DFT results

- rutile SnO2, indium–antimony complex (InSn–SbSn), charge +1, spin 1/2, about Cs symmetry, nucleus: Sn with 6 O at 2.01 to 2.17 Å, 2.17 Å from the atom with the most spin: HSE06 hybrid DFT (remark: the isotropic part lacks core polarization) A(¹¹⁹Sn) principal value (smallest in magnitude) 93.5 MHz, A(¹¹⁹Sn) principal value (middle in magnitude) 100 MHz, largest-magnitude ¹¹⁹Sn A-tensor principal component 113 MHz